Simulation summary

* amorphous In-Zn mixed oxide with a molar In-to-Zn ratio of 2:1, In atom (bonded to 5 O at 2.07 to 2.26 Å), undefected host, quenched structure no. 4: r2SCAN with semicore states (remark: such values missed their lab check, which had only other elements; a learned potential made the glass; the sign means little, as η is near 1) quadrupole coupling C_Q of ¹¹⁵In 268 MHz
* a-InGaZnO (In:Ga:Zn = 3:2:1), In atom (bonded to 5 O; 2.70 Å from the defect) at interstitial H (charge -1; as H on metal; nearest metals Zn at 1.8 Å, In at 1.8 Å, In at 2.7 Å, Zn at 3.3 Å and Zn at 3.3 Å): LAK on r2SCAN geometries (remark: such values missed their lab check, which had only other elements; a learned potential made the glass; usually not the lowest form at this charge) quadrupole coupling C_Q of ¹¹⁵In 202 MHz
* amorphous In-Ga mixed oxide with a molar In-to-Ga ratio of 1:5, In atom (neighbours O at 2.04, 2.09, 2.13, 2.13 and 2.39 Å; nearest metal Ga at 3.12 Å; 2.67 Å from the defect) at an O vacancy (charge +2; the missing O was bonded to 1 In and 2 Ga; nearest metals Ga at 2.5 Å, In at 2.7 Å, In at 3.4 Å, Ga at 3.6 Å and Ga at 3.7 Å): r2SCAN meta-GGA (remark: such values missed their lab check, which had only other elements; a learned potential made the glass; includes a lasting rearrangement of the glass) quadrupole coupling C_Q of ¹¹⁵In -243 MHz, field-gradient asymmetry η 0.60
* amorphous In-Zn mixed oxide with a molar In-to-Zn ratio of 5:1, In atom (bonded to 5 O; to 6 O without the defect; 2.54 Å from the defect) at an O vacancy (charge 0; the missing O was bonded to 2 In and 1 Zn; nearest metals Zn at 1.7 Å, In at 2.1 Å, In at 2.5 Å, Zn at 2.7 Å and In at 3.0 Å): HSE06 on r2SCAN geometries (remark: such values missed their lab check, which had only other elements; a learned potential made the glass; it may ionize in a larger cell) quadrupole coupling C_Q of ¹¹⁵In -259 MHz
* amorphous In-Ga oxide (In:Ga = 2:1), In atom (bonded to 5 O at 2.07 to 2.24 Å), defect-free, quenched sample 4: LAK on r2SCAN geometries (remark: such values missed their lab check, which had only other elements; a learned potential made the glass) quadrupole coupling C_Q of ¹¹⁵In 275 MHz
* amorphous In-Ga oxide (In:Ga = 3:1), In atom (bonded to 6 O at 2.09 to 2.25 Å) (the higher in coupling of 2 such), defect-free, quenched sample 6: LAK on r2SCAN geometries (remark: such values missed their lab check, which had only other elements; a learned potential made the glass) quadrupole coupling C_Q of ¹¹⁵In 144 MHz
* a-InGaZnO (In:Ga:Zn = 3:1:1), In atom (bonded to 6 O; 2.63 Å from the defect) at an O vacancy holding two H (charge +2; as one H on metal and a hydroxyl; the missing O was bonded to 1 In and 2 Ga; nearest metals Ga at 1.9 Å, Ga at 2.2 Å, In at 2.8 Å, In at 3.4 Å and In at 3.5 Å): HSE06 on r2SCAN geometries (remark: such values missed their lab check, which had only other elements; a learned potential made the glass) quadrupole coupling C_Q of ¹¹⁵In -248 MHz
* amorphous In-Ga-Zn oxide (In:Ga:Zn = 10:1:1), In atom (bonded to 6 O at 2.13 to 2.36 Å), defect-free, quenched sample 5: LAK on r2SCAN geometries (remark: such values missed their lab check, which had only other elements; a learned potential made the glass) quadrupole coupling C_Q of ¹¹⁵In -135 MHz
* amorphous In-Ga-Zn oxide (In:Ga:Zn = 1:4:1), In atom (bonded to 6 O at 2.08 to 2.39 Å), defect-free, quenched sample 8: r2SCAN with semicore states (remark: such values missed their lab check, which had only other elements; a learned potential made the glass; the sign means little, as η is near 1) quadrupole coupling C_Q of ¹¹⁵In -195 MHz
* amorphous In2O3, In atom (bonded to 5 O; 3.42 Å from the defect) at an O vacancy with one H 2.5 Å away (charge -1; as H on metal; the missing O was bonded to 3 In; the metals nearest to the vacant site are In at 1.7 Å, In at 2.0 Å, In at 2.5 Å, In at 3.3 Å and In at 4.0 Å): r2SCAN meta-GGA (remark: such values missed their lab check, which had only other elements; a learned potential made the glass; it may ionize in a larger cell; metals trap two of the electrons, and in HSE06 such forms are almost never as stable as charge +1) quadrupole coupling C_Q of ¹¹⁵In 314 MHz, field-gradient asymmetry η 0.76
* a-InGaZnO (In:Ga:Zn = 1:3:2), In atom (bonded to 5 O; 3.11 Å from the defect) at interstitial H (charge +1; as a hydroxyl; nearest metals Zn at 2.3 Å, In at 2.6 Å, Ga at 2.8 Å, Zn at 2.9 Å and Ga at 2.9 Å): r2SCAN meta-GGA (remark: such values missed their lab check, which had only other elements; a learned potential made the glass; includes a lasting rearrangement of the glass; the sign means little, as η is near 1) quadrupole coupling C_Q of ¹¹⁵In -245 MHz, field-gradient asymmetry η 1
* amorphous In-Ga mixed oxide with a molar In-to-Ga ratio of 1:1, In atom (bonded to 5 O; 3.75 Å from the defect) at an O vacancy holding two H (charge +2; as one H on metal and a hydroxyl; the missing O was bonded to 2 In and 1 Ga; nearest metals Ga at 1.8 Å, In at 2.3 Å, In at 2.9 Å, In at 3.7 Å and Ga at 3.7 Å): LAK on r2SCAN geometries (remark: such values missed their lab check, which had only other elements; a learned potential made the glass) quadrupole coupling C_Q of ¹¹⁵In 138 MHz